crystal; space group; system; functional; result; lab value
LiAsF₆; R-3; -; DFT (r2SCAN); electronic part of the relative permittivity (ε_el) 2.04; -
Li₂BF₅; P-1; -; DFT (r2SCAN); "ν_NQR(⁷Li) 0.221 MHz; ⁷Li QCC 0.441 MHz"; -
Y7Ru2N4; I4/mmm; -; r2SCAN+rVV10; magnetic moment 0.00 μB per atom; -
MgS; F-43m; -; DFT (r2SCAN); "mass density 2.06 g cm⁻³; signed distance to the hull of all other phases (positive above) 31 meV atom⁻¹; cohesive energy (E_coh) 3.98 eV per atom"; MgS (Fm-3m): density 2.68 g/cm³ (pycnometry), cohesive energy 4 eV per atom (from formation heats)
MnBaAsF; P4/nmm; -; hybrid DFT (HSE06); computed bandgap energy 1.84 eV; -
Zn₂GeO₄; I-42d; -; DFT (r2SCAN); electron effective mass 0.29 m₀; -
Ca4IrN3; P21/m; -; DFT (r2SCAN); magnetic moment 0.00 μB per atom; -
Nb₃SbS₆; Cm; temperature: 300; Boltzmann equation in PET-MAD, on a structure that the potential relaxed and DFT didn't; "orientationally averaged κ_ph at T = 300 K from the BTE with MLIP force constants 6.53 W/(m·K); κ_ph at 300 K along the most thermally conductive direction, from the BTE using a machine learning potential (MLP) 9.51 W/(m·K); min. principal κ_L (300 K, BTE, MLIP) 1.85 W/(m·K); max/min LTC anisotropy at 300 K (MLIP-BTE) 5.13; mean phonon thermal conductivity κ_ph at 300 K for isotopically pure material (Boltzmann transport, machine-learned force field) 6.58 W/(m·K); average fractional linewidth Γ/ω at T = 300 K from the phonon BTE with an ML potential 0.8 %"; -
UCdSr₂O₆; P2₁/c; -; DFT (r2SCAN); "mass density 6.88 g cm⁻³; signed distance to the hull of all other phases (positive above) 2 meV atom⁻¹; cohesive energy (E_coh) 5.69 eV per atom"; -
Zn₅Sb₂Br₄; P321; -; r2SCAN+rVV10; magnetic moment 0.00 μB per atom; -
Hg2CdSnF6; Pnnm; -; hybrid DFT (HSE06); computed minimum direct energy gap 3.31 eV; -
YPtGa; Pnma; -; DFT (r2SCAN); "mass density 10.07 g cm⁻³; signed distance to the hull of all other phases (positive above) -76 meV atom⁻¹; cohesive energy (E_coh) 5.42 eV per atom; density of states at the Fermi level 0.52 per eV per atom"; -